First-principles data

Compound	Symmetry	Functional	Result
LaHfAuAs3	P21/m	r²SCAN	V_zz(Au) 14.3 ×10²¹ V/m²; EFG asymmetry parameter η at the Au site 0.00; Au quadrupolar coupling magnitude 189 MHz; highest pure quadrupole resonance frequency of gold 94.4 MHz
K4Ru2OBr10	I4/mmm	r2SCAN+rVV10 shifted to the HSE06 gap	refractive index n (λ = 589 nm) 3.65
Rh2VGe	I4/mmm	r2SCAN + SOC	μ₀H_a 5.8 T
Cr2WF8	P-1	r2SCAN+U	rms displacement of Cr along the a axis at 298 K 0.078 Å; root-mean-square displacement of chromium atoms along b at 298 K 0.117 Å; r.m.s. amplitude of thermal vibration of Cr along the c-axis at T = 298 K 0.099 Å; rms displacement of W along the a axis at 298 K 0.089 Å; root-mean-square displacement of tungsten atoms along b at 298 K 0.098 Å; r.m.s. amplitude of thermal vibration of W along the c-axis at T = 298 K 0.088 Å